Computed values

We ran r2SCAN on Nb at the Mo position (next to 4 Se and 2 Te) in a sheet of VMo2Se5Te (1 out of 6) and found that its total spin moment ms of the cell is 2.024 Bohr magnetons and its largest local magnetic moment (spin contribution) is 0.977 Bohr magnetons.